The (102) surface of YZnAsO (space group P4/nmm) was studied in r2SCAN+rVV10, where its surface energy per unit area equals 0.92 J/m^2. The (010) surface of Ca2AlTaO6 (space group P21/c) was studied in r²SCAN, where its surface energy per unit area equals 1.56 J/m^2. Within r2SCAN+rVV10, the (100) facet of Au2Ca5 (space group C2/c, monoclinic) is found to have a surface energy per unit area of 0.66 J/m^2. The (0001) facet of GaLaTe2 (space group R-3m, rhombohedral) was studied in r²SCAN, where its surface energy per unit area equals 0.14 J/m^2. Within r2SCAN+U, the (10-11) surface of MgNi2F6 (space group P-31m) is found to have a surface energy per unit area of 0.72 J/m^2. Within r²SCAN, the (010) facet of CdCu2S3SnTe (space group Cm, monoclinic) is found to have a surface energy per unit area of 0.50 J/m^2. Within r²SCAN, the (001) facet of MgN2Ti (space group I41/amd, tetragonal) is found to have a surface energy per unit area of 1.31 J/m^2. The (211) surface of NiGa2O4 (space group Imma) was studied in r2SCAN+U (remark: may be polar), where its surface energy per unit area equals 1.67 J/m^2. The (10-1) facet of PtTe2Th3 (space group C2/m, monoclinic) was studied in r2SCAN+rVV10, where its surface energy per unit area equals 0.99 J/m^2. The (132) facet of Cd2SSe2Zn (space group Imm2, orthorhombic) was studied in r2SCAN+rVV10, where its surface energy per unit area equals 0.51 J/m^2. Within r²SCAN, the (001) facet of Al3CuP2Se2 (space group P-4m2, tetragonal) (remark: may be polar) is found to have a surface energy per unit area of 1.22 J/m^2. The (100) facet of Al2GeTe (space group P-4m2, tetragonal) was studied in r²SCAN, where its surface energy per unit area equals 0.78 J/m^2. The (11-21) facet of AlPtTh (space group P-62m, hexagonal) was studied in r²SCAN, where its surface energy per unit area equals 1.41 J/m^2. The (101) facet of Co6Mn5Si (space group Immm, orthorhombic) was studied in r²SCAN, where its surface energy per unit area equals 2.46 J/m^2. The (103) facet of Co3Fe8HoTi (space group Imm2, orthorhombic) was studied in r²SCAN, where its surface energy per unit area equals 2.29 J/m^2. Within r²SCAN, the (210) facet of CuNb2Si2 (space group P4/mbm, tetragonal) is found to have a surface energy per unit area of 1.91 J/m^2. Within r2SCAN+rVV10, the (021) facet of HgOZr3 (space group Cmcm, orthorhombic) is found to have a surface energy per unit area of 1.84 J/m^2. The (01-12) facet of CoFe6 (space group R-3m, rhombohedral) was studied in r²SCAN, where its surface energy per unit area equals 2.64 J/m^2. Within r²SCAN, the (100) facet of IrMn2 (space group Cmmm, orthorhombic) is found to have a surface energy per unit area of 2.47 J/m^2. The (201) surface of CoGe2 (space group Cmce) (no spin) was studied in PBEsol, where its surface energy per unit area equals 1.35 J/m^2. Within r²SCAN, the (01-12) facet of NbNi2Pb2Sc (space group R3m, rhombohedral) (no spin) is found to have a surface energy per unit area of 1.62 J/m^2. Within r²SCAN, the (110) facet of Ga3La3O12Sc2 (space group Ia-3d, cubic) (remark: perhaps lowered by a distortion) is found to have a surface energy per unit area of 2.06 J/m^2. The (0001) surface of CdMoN2 (space group P63/mmc) was studied in r²SCAN, where its surface energy per unit area equals 0.79 J/m^2. The (10-10) surface of CaZnSeS (space group P3m1) was studied in r²SCAN, where its surface energy per unit area equals 0.39 J/m^2.